Simulation summary

[DFT (PBEsol)] fresnoite (Ba2TiSi2O8): largest e33 over all crystal orientations = 1.47 C m⁻², maximum longitudinal piezoelectric voltage coefficient = 190.8 mV m/N, hydrostatic piezoelectric strain constant = 6.3 pC/N, maximum thickness-mode coupling k_t² for longitudinal bulk acoustic waves = 13.0 %, minimum principal strain per unit electric field along the polar axis = -0.9 pC/N, max. thickness-shear k² = 48.8 %
[DFT (PBEsol)] LiNbO3-type zinc metastannate [#161]: largest e33 over all crystal orientations = 0.78 C m⁻², largest d33 over all crystal orientations = 3.2 pC/N, maximum longitudinal piezoelectric voltage coefficient = 21.9 mV m/N, maximum shear piezoelectric coefficient = 6.0 pC/N, hydrostatic piezoelectric strain constant = 3.63 pC/N, maximum thickness-mode coupling k_t² for longitudinal bulk acoustic waves = 1.4 %
[DFT (r2SCAN)] ZnAl2GeN4 [#31]: largest e33 over all crystal orientations = 0.94 C m⁻², largest d33 over all crystal orientations = 3.1 pC/N, maximum longitudinal piezoelectric voltage coefficient = 35.0 mV m/N, maximum shear piezoelectric coefficient = 4.3 pC/N, hydrostatic piezoelectric strain constant = 0.0 pC/N, maximum thickness-mode coupling k_t² for longitudinal bulk acoustic waves = 2.5 %
[r2SCAN+U] Cs4FeMo3O12 [#9]: largest e33 over all crystal orientations = 0.16 C m⁻², maximum effective transverse piezoelectric coefficient e31,f = 0.30 C m⁻², hydrostatic piezoelectric strain constant = 2.0 pC/N
[DFT (PBEsol)] rubidium trisulfide [#36]: largest e33 over all crystal orientations = 0.10 C m⁻², largest d33 over all crystal orientations = 4.4 pC/N, maximum longitudinal piezoelectric voltage coefficient = 63.4 mV m/N, maximum shear piezoelectric coefficient = 13.2 pC/N, hydrostatic piezoelectric strain constant = 2.7 pC/N, maximum thickness-mode coupling k_t² for longitudinal bulk acoustic waves = 0.5 %